First-principles data

When BaSrHf₂O₆ (Imm2, orthorhombic) is calculated with r²SCAN, the maximum first-shell bond length around barium is 3.175 Å. When Ba₃SrZr₂O₈ (Amm2, orthorhombic) (+1.5% strain applied along the [001] axis) is calculated with r²SCAN, the maximum first-shell bond length around barium is 2.949 Å and the average Poisson strain is -0.349 %. We ran PBE on Ba₂SrTi₃O₉ (Cmmm, orthorhombic) and found that its maximum first-shell bond length around barium is 2.872 Å. We ran PBEsol on BaCaHf₂O₆ (Pmm2, orthorhombic) (P = 4 GPa) and found that its maximum first-shell bond length around barium is 2.998 Å and its volumetric strain is -2.308 %.